## Mg (0001)/ThO2 (111) stack
r2SCAN+rVV10 results
remark: this method failed a lab check: a work of adhesion's change between two substrates
work of separation: 0.63 J m-2
work of adhesion (capped at twice the metal surface energy): 0.63 J m-2
equilibrium contact angle: 93 deg

## SnF4 (001) on top of zinc-blende BN (100)
r2SCAN+rVV10 results
work of separation: 1.91 J m-2
closest atomic contact across the interface: 1.32 Å
dipole-induced potential shift at the interface: 1.93 eV